Compound; System; Functional; Mean bond length d_Be–Si from the defect Be to its 3 nearest Si atoms (64-atom host supercell) [angstrom]
diamond cubic Si; Be substitutional, charge -1, C3v but nearly Td symmetry; RPBE at r2SCAN's lattice; 2.198